L12 PdPt3 | DFT (LDA) | DOS near EF (about ±0.2 eV): 1.751 states/eV per atom | mean carrier speed at the Fermi energy: 3.097 10⁵ m/s | shear modulus (VRH average): 76.25 GPa | polycrystalline Young's modulus (Hill): 210.9 GPa | elastic stiffness constant C11: 361.9 GPa | elastic stiffness constant C12: 270.6 GPa
rutile WO2 (P42/mnm) | DFT (r2SCAN) | DOS near EF (about ±0.2 eV): 0.242 states/eV per atom
FeSi-type RuSi (P213), +3% uniaxial strain along [111] | DFT-PBEsol | V/N: 13 Å3/atom
rhombohedral LaCuO3 | WC | DOS near EF (about ±0.2 eV): 0.275 states/eV per atom